CuAu-I ordered InGaAs2 (P-4m2), interstitial H, In and Ga in alternate (001) planes (the real alloy is mostly random), charge +1, Cs symmetry; RPBE at r²SCAN's lattice; bond length r(H–As) at the defect centre (64-site cell, one-point Brillouin-zone sampling): 1.554 Å
cubic CdTe, As_Te–H_i, 0 charge state, C_3v configuration; RPBE at r²SCAN's lattice; bond length r(H–As) at the defect centre (64-site cell, one-point Brillouin-zone sampling): 1.548 Å